Calculated properties

Y10PN (P2/m) / HSE06 / E_f: -0.53 eV per atom
Nb2Sc5O12 (C2/m), (100) in-plane biaxial strain of -1.5% / PBEsol (remark: without LO-TO splitting) / highest-frequency Γ mode without LO–TO splitting: 799 1/cm